Computed values

Sr₆YRh(BO₃)₆ (R-3)
functional: r2SCAN
electron occupation of the 4d subshell per yttrium atom: 1.1
occupied Y 4d band center relative to the valence band maximum: -4.07 eV
electron occupation of the 4d subshell per rhodium atom: 7.3
occupied Rh 4d band center relative to the valence band maximum: -1.75 eV
electron occupation of the 2p subshell per boron atom: 1.0
occupied B 2p band center relative to the valence band maximum: -5.03 eV

Ba4Au3Si20 (Pm-3n)
functional: r2SCAN
electron occupation of the 5p subshell per barium atom: 6.0
occupied Ba 5p band centre relative to E_F: -14.02 eV
electron occupation of the 5d subshell per gold atom: 9.6
occupied Au 5d band centre relative to E_F: -5.16 eV
electron occupation of the 3p subshell per silicon atom: 3.0
occupied Si 3p band centre relative to E_F: -3.69 eV

C₁₃H₁₃Cl₄N₂OSb (P-1)
functional: r2SCAN+rVV10
electron occupation of the 2p subshell per nitrogen atom: 3.6
occupied N 2p band center relative to the valence band maximum: -5.10 eV
electron occupation of the 1s subshell per hydrogen atom: 0.7
occupied H 1s band center relative to the valence band maximum: -6.01 eV
electron occupation of the 5s subshell per antimony atom: 1.9
occupied Sb 5s band center relative to the valence band maximum: -6.89 eV

K₂FeS₂F (P-3m1)
functional: r2SCAN
electron occupation of the 2p subshell per fluorine atom: 5.8
occupied F 2p band center relative to the valence band maximum: -4.48 eV

Ta₃Nb₂W₃ intermetallic (Immm)
functional: r2SCAN
electron occupation of the 5d subshell per tantalum atom: 4.0
occupied Ta 5d band centre relative to E_F: -1.99 eV
electron occupation of the 4d subshell per niobium atom: 4.3
occupied Nb 4d band centre relative to E_F: -1.92 eV
electron occupation of the 5d subshell per tungsten atom: 4.9
occupied W 5d band centre relative to E_F: -2.09 eV

Mn₂Ru intermetallic (Cmcm)
functional: r2SCAN
electron occupation of the 3d subshell per manganese atom: 5.6
occupied Mn 3d band centre relative to E_F: -2.97 eV
electron occupation of the 4d subshell per ruthenium atom: 7.6
occupied Ru 4d band centre relative to E_F: -2.55 eV

Hg2InBi5 (Cm)
functional: r2SCAN+rVV10
electron occupation of the 5d subshell per mercury atom: 9.9
occupied Hg 5d band centre relative to E_F: -7.13 eV
electron occupation of the 5s subshell per indium atom: 1.5
occupied In 5s band centre relative to E_F: -4.75 eV
electron occupation of the 5p subshell per indium atom: 1.8
electron occupation of the 6s subshell per bismuth atom: 1.9

platinum bismuth telluride PtBi₂Te (R-3m)
functional: r2SCAN+rVV10
electron occupation of the 5s subshell per tellurium atom: 1.9
occupied Te 5s band centre relative to E_F: -11.14 eV
electron occupation of the 5p subshell per tellurium atom: 4.2
occupied Te 5p band centre relative to E_F: -2.68 eV

scandium tin telluride Sc₅SnTe₅ (C2/m)
functional: r2SCAN+rVV10
electron occupation of the 5s subshell per tellurium atom: 1.7
occupied Te 5s band centre relative to E_F: -12.02 eV
electron occupation of the 5p subshell per tellurium atom: 4.7
occupied Te 5p band centre relative to E_F: -3.64 eV

lanthanum indium silicide La₂In₃Si₂ (C2/m)
functional: r2SCAN
electron occupation of the 5p subshell per indium atom: 1.8
occupied In 5p band centre relative to E_F: -2.93 eV
electron occupation of the 3p subshell per silicon atom: 2.7
occupied Si 3p band centre relative to E_F: -2.93 eV

europium iridium oxide Eu₃IrO₇ (Cmcm)
functional: r2SCAN
electron occupation of the 2p subshell per oxygen atom: 4.8
occupied O 2p band centre relative to E_F: -3.35 eV

V4MnRu (Cmmm)
functional: r2SCAN
electron occupation of the 3d subshell per vanadium atom: 3.9
occupied V 3d band centre relative to E_F: -1.95 eV
electron occupation of the 3d subshell per manganese atom: 5.9
occupied Mn 3d band centre relative to E_F: -2.20 eV
electron occupation of the 4d subshell per ruthenium atom: 7.3
occupied Ru 4d band centre relative to E_F: -3.49 eV

La₈Co₂Ru intermetallic (C2/m)
functional: r2SCAN
electron occupation of the 5d subshell per lanthanum atom: 2.2
occupied La 5d band centre relative to E_F: -1.42 eV
electron occupation of the 4f subshell per lanthanum atom: 0.2
occupied La 4f band centre relative to E_F: -1.33 eV
electron occupation of the 3d subshell per cobalt atom: 7.9
occupied Co 3d band centre relative to E_F: -1.72 eV

SbAs₃Te₆ (P2₁/m)
functional: r2SCAN+rVV10
electron occupation of the 5s subshell per antimony atom: 1.9
occupied Sb 5s band center relative to the valence band maximum: -8.97 eV
electron occupation of the 5p subshell per antimony atom: 2.8
occupied Sb 5p band center relative to the valence band maximum: -3.73 eV
electron occupation of the 4s subshell per arsenic atom: 1.9
occupied As 4s band center relative to the valence band maximum: -10.68 eV

Mg4Pd2In5 (P2/m)
functional: r2SCAN
electron occupation of the 4d subshell per palladium atom: 9.6
occupied Pd 4d band centre relative to E_F: -3.26 eV
electron occupation of the 5s subshell per indium atom: 1.3
occupied In 5s band centre relative to E_F: -5.30 eV
electron occupation of the 5p subshell per indium atom: 2.4
occupied In 5p band centre relative to E_F: -3.04 eV

Ti₄VRu₅ intermetallic (P4/mmm)
functional: r2SCAN
electron occupation of the 3d subshell per titanium atom: 2.7
occupied Ti 3d band centre relative to E_F: -2.86 eV
electron occupation of the 3d subshell per vanadium atom: 3.7
occupied V 3d band centre relative to E_F: -2.71 eV
electron occupation of the 4d subshell per ruthenium atom: 7.4
occupied Ru 4d band centre relative to E_F: -3.21 eV